Simulation summary

According to HSE06 hybrid DFT, SrMgPdSi₂ [I4̄m2] (remark: doubtful: it includes the strain energy of another functional's geometry) has a heat of formation of -0.6 eV atom⁻¹.
According to DFT (PBEsol), Mg4SnTe4Se [Cm] has a heat of formation of -0.7 eV atom⁻¹.
At the PET-OMat-S (machine-learned potential) level, Zr₂IrZn [P2₁/m] shows a heat of formation of -0.6 eV atom⁻¹.
According to HSE06 hybrid DFT, YScInN₃ [P4/nmm] has a heat of formation of -1.2 eV atom⁻¹.
At the OFR2 level, Zr₈Ga₂BC [P422] (remark: doubtful: it includes the strain energy of another functional's geometry) shows a heat of formation of -0.4 eV atom⁻¹.
According to r2SCAN meta-GGA, ilmenite-type CaSnO₃ has a heat of formation of -2.5 eV atom⁻¹.
According to HSE06 hybrid DFT, LaRh₃In₄ [Im3̄m] (remark: doubtful: it includes the strain energy of another functional's geometry) has a heat of formation of -0.1 eV atom⁻¹.
According to r2SCAN meta-GGA, Y₃Ir₂Pd [Cmmm] has a heat of formation of -0.9 eV atom⁻¹.
According to r2SCAN meta-GGA, Co₄PdNi [Amm2] has a heat of formation of 0.0 eV atom⁻¹.
At the r2SCAN+rVV10 level, Ta6Ni7 [R-3m] shows a heat of formation of -0.3 eV atom⁻¹.
At the r2SCAN-L level, Ti₃Fe [Pm3̄n] (remark: doubtful: it includes the strain energy of another functional's geometry) shows a heat of formation of 0.0 eV atom⁻¹.
According to DFT (PBEsol), cubic BaSi₂ has a heat of formation of -0.4 eV atom⁻¹. Measurements on BaSi2 (Pnma) find a formation enthalpy of -36.6 kcal/mol (298 K).
According to PET-MAD-S 1.6 (machine-learned potential), Y4AuAl3 [P4/mmm] has a heat of formation of -0.6 eV atom⁻¹.
According to HSE06 hybrid DFT, TiGa₂ [I4₁/amd] (remark: doubtful: it includes the strain energy of another functional's geometry) has a heat of formation of -0.5 eV atom⁻¹.
At the HSE06 hybrid DFT level, Ti2Co3Ir [Pmn21] (remark: doubtful: it relaxed to a cell whose proportions differ from the given one's by over 8%) shows a heat of formation of -0.2 eV atom⁻¹.
At the HSE06 hybrid DFT level, Zr₂Hf₄SeS [Amm2] shows a heat of formation of -0.8 eV atom⁻¹.